Simulation summary

At the r2SCAN meta-GGA level, Zr2FeRu (P4/mmm) shows an elastic modulus c11 of 316 GPa, an elastic modulus c12 of 85.6 GPa, an elastic modulus c13 of 83.4 GPa, an elastic modulus c33 of 309 GPa, an elastic modulus c44 of 54.7 GPa and an elastic modulus c66 of 60.2 GPa.
At the r2SCAN meta-GGA level, trigonal Sc3AgGa2 intermetallic (P-3m1, trigonal) shows an elastic modulus c11 of 156 GPa, an elastic modulus c12 of 62.0 GPa, an elastic modulus c13 of 43.8 GPa, an elastic modulus c33 of 172 GPa, an elastic modulus c44 of 29.5 GPa and an elastic modulus c14 of -23.2 GPa.
At the r²SCAN+U+rVV10 level, rhombohedral Mg3MnBr8 (magnesium manganese bromide) (R-3m, rhombohedral) shows an elastic modulus c11 of 62.9 GPa, an elastic modulus c12 of 17.7 GPa, an elastic modulus c13 of 7.7 GPa, an elastic modulus c33 of 24.8 GPa, an elastic modulus c44 of 5.7 GPa and an elastic modulus c14 of 1.6 GPa.
At the r2SCAN meta-GGA level, triclinic ZnGa2Se3S (P1, triclinic) shows an elastic modulus c44 of 39.8 GPa, an elastic modulus c55 of 39.9 GPa, an elastic modulus c66 of 39.1 GPa, an elastic modulus c14 of 0.4 GPa, an elastic modulus c15 of -3.3 GPa and an elastic modulus c16 of 2.8 GPa.
According to r²SCAN+rVV10, monoclinic AuSb2S2 (P21/m, monoclinic) has an elastic modulus c44 of 29.6 GPa, an elastic modulus c55 of 7.4 GPa, an elastic modulus c66 of 12.7 GPa, an elastic modulus c15 of 3.4 GPa, an elastic modulus c25 of 12.3 GPa and an elastic modulus c35 of 13.5 GPa.
According to r2SCAN meta-GGA, orthorhombic Sr4MgSi2N6 (Fddd, orthorhombic) has an elastic modulus c11 of 251 GPa, an elastic modulus c12 of 33.2 GPa, an elastic modulus c13 of 35.0 GPa, an elastic modulus c22 of 160 GPa, an elastic modulus c23 of 60.7 GPa and an elastic modulus c33 of 182 GPa.
At the r2SCAN meta-GGA level, hexagonal NiZn3 intermetallic (P63/mmc, hexagonal) shows an elastic modulus c11 of 192 GPa, an elastic modulus c12 of 114 GPa, an elastic modulus c13 of 87.3 GPa, an elastic modulus c33 of 243 GPa and an elastic modulus c44 of 51.8 GPa.
According to r2SCAN meta-GGA, wulfenite (lead molybdate) (I41/a, tetragonal) has an elastic modulus c16 of -13.8 GPa.